DFT results

GGA-PBEsol run on cubic distrontium silicide (Fm-3m) finished: bulk modulus = 31 GPa